the Fe-Pd-Pt-Ni compound Fe3PdPt3Ni2 (#8) was studied in DFT-r2SCAN, where its density of states within about 0.4 eV of the Fermi level equals 0.667 states/eV per atom, its spin polarisation near the Fermi level equals -58.77 %, its largest spin moment on one atom equals 3.335 μB and its energy of mixing from Fe3Pt4Ni2 and Fe3Pd4Ni2 in the C2/m structure equals 0.799 meV/atom. BaTeSe (#44) was studied in rev-vdW-DF2, where its density of states within about 0.4 eV of the Fermi level equals 0.171 states/eV per atom. N incorporated on the C sublattice (site 1 of 4) in ordered Si3.5Ge1.5C2 (#1) (1 out of 8) was studied in BEEF-vdW, where its density of states within about 0.4 eV of the Fermi level equals 0.165 states/eV per atom. Within WC, Ga incorporated on the Au sublattice in Rh-Au-In compound Rh2AuIn (#123) (doped with 25% gallium) is found to have a density of states within about 0.4 eV of the Fermi level of 0.759 states/eV per atom. Within BEEF-vdW, ordered CoAl0.5Ga1.5 (#224) is found to have a density of states within about 0.4 eV of the Fermi level of 0.646 states/eV per atom and an energy of mixing from CoAl2 and CoGa2 in the Fm-3m structure of -1.006 meV/atom. Within r2SCAN+D3(BJ)-ATM, B2 ZnSc is found to have a density of states within about 0.4 eV of the Fermi level of 0.742 states/eV per atom. Within DFT-PBEsol, Zn substituting for Si (4-fold site) in La2Pt4InSi3 (C222) (1 in 9) is found to have a density of states within about 0.4 eV of the Fermi level of 0.544 states/eV per atom. Se incorporated on the As sublattice (next to 6 In) in AlIn5As3Sb3 (#38) (1 out of 12) was studied in DFT-HSE06, where its density of states within about 0.4 eV of the Fermi level equals 0.306 states/eV per atom. the Pd-Co-Sn compound PdCoSn4 (#123) was studied in vdW-DF-cx, where its density of states within about 0.4 eV of the Fermi level equals 0.447 states/eV per atom. Within HISS, Pd incorporated on the Ni sublattice (12-fold site) in Mg-Ni compound MgNi3 (#115) (doped with 5.56% palladium) is found to have a density of states within about 0.4 eV of the Fermi level of 0.525 states/eV per atom. Cl substituting for P in Pd5ZnP (P4/mmm) (1 in 4) was studied in DFT-r2SCAN, where its density of states within about 0.4 eV of the Fermi level equals 0.370 states/eV per atom. Within DFT-HSE06, RhMnAsO (#129) is found to have a density of states within about 0.4 eV of the Fermi level of 0.162 states/eV per atom and a largest spin moment on one atom of 4.076 μB. Within DFT-r2SCAN, Al substituting for Zn (next to 10 Zn) in MgHfZn11 (P-1) (1 in 22) is found to have a density of states within about 0.4 eV of the Fermi level of 0.216 states/eV per atom. Within optPBE-vdW, TiRh3 (Pm-3m) is found to have a density of states within about 0.4 eV of the Fermi level of 0.928 states/eV per atom. Within rev-vdW-DF2, a neutral Se vacancy (next to 2 Hf and 1 Ta) in titanium hafnium tantalum selenide (TiHfTaSe6) (#1) (36-atom supercell) is found to have a density of states within about 0.4 eV of the Fermi level of 0.428 states/eV per atom. Al incorporated on the Ga sublattice (2-fold site) in Co-Ga compound CoGa5 (#140) (1 out of 20) was studied in DFT-r2SCAN, where its density of states within about 0.4 eV of the Fermi level equals 0.331 states/eV per atom. Within rMS-RPBEl, a neutral Cu vacancy in cubic perovskite potassium copper fluoride (40-atom supercell) is found to have a density of states within about 0.4 eV of the Fermi level of 0.306 states/eV per atom. the Mg-Ga-Al compound Mg3Ga2Al (#72) was studied in DFT-r2SCAN, where its density of states within about 0.4 eV of the Fermi level equals 0.295 states/eV per atom. A neutral Mg vacancy (site 2 of 5) in Mg-Co compound Mg13Co (#12) (28-atom supercell) was studied in r2SCAN-L, where its density of states within about 0.4 eV of the Fermi level equals 0.452 states/eV per atom. In substituting for Ga in HfPtGa (P-62c) (1 in 12) was studied in DFT-r2SCAN, where its density of states within about 0.4 eV of the Fermi level equals 0.290 states/eV per atom. Within r2SCAN+D3(BJ)-ATM, Se incorporated on the O sublattice (4-fold site) in orthorhombic lanthanum titanium trioxide (1 out of 24) is found to have a density of states within about 0.4 eV of the Fermi level of 0.475 states/eV per atom. Within DFT-PBEsol, neutral Cr on the As site in chromium arsenide (Cr3As) (#223) (32-atom supercell) is found to have a density of states within about 0.4 eV of the Fermi level of 0.891 states/eV per atom. Within HISS, Ti3Se4 (P63/m) (remark: doubtful: the average over energy may be far from the value at the Fermi level itself, and can even change the other way) is found to have a density of states within about 0.4 eV of the Fermi level of 0.325 states/eV per atom. Within HSEsol, Ge incorporated on the As sublattice in Sc4AsS4 (#87) (1 out of 4) is found to have a density of states within about 0.4 eV of the Fermi level of 0.226 states/eV per atom. Within HSE12s, a neutral Te vacancy in scandium platinum telluride (Sc6PtTe2) (#157) (27-atom supercell) is found to have a density of states within about 0.4 eV of the Fermi level of 0.827 states/eV per atom. Within rev-vdW-DF2, Sn incorporated on the Si sublattice (site 5 of 5) in hafnium cobalt nickel silicide (HfCo2NiSi5) (#156) (1 out of 20) is found to have a density of states within about 0.4 eV of the Fermi level of 0.382 states/eV per atom. Ga substituting for In in AuIn2 (Fm-3m) (1 in 16) was studied in OFR2 (remark: doubtful), where its density of states within about 0.4 eV of the Fermi level equals 0.312 states/eV per atom. I substituting for Te in Sc6OsTe2 (P-62m) (1 in 6) was studied in DFT-PBEsol, where its density of states within about 0.4 eV of the Fermi level equals 0.925 states/eV per atom. Neutral Ru on the Ti site in barium titanium ruthenium oxide (Ba2TiRuO6) (#123) (40-atom supercell) was studied in DFT-PBEsol, where its density of states within about 0.4 eV of the Fermi level equals 0.428 states/eV per atom, its spin polarisation near the Fermi level equals -3.44 %, its net spin moment of the cell equals 4.975 μB and its largest spin moment on one atom equals 0.962 μB. Mn incorporated on the Si sublattice in 1T-silicon ditelluride (#164) (1 out of 9) was studied in rVV10 (remark: doubtful), where its density of states within about 0.4 eV of the Fermi level equals 0.501 states/eV per atom and its net spin moment of the cell equals 2.541 μB. Neutral Ti on the W site in Ti-W compound Ti2W (#164) (27-atom supercell) was studied in r2SCAN+SOC, where its density of states within about 0.4 eV of the Fermi level equals 1.333 states/eV per atom. Within DFT-HSE06, neutral Ga on the Ti site in titanium molybdenum gallium carbide (TiMo2GaC2) (#194) (48-atom supercell) is found to have a density of states within about 0.4 eV of the Fermi level of 0.338 states/eV per atom.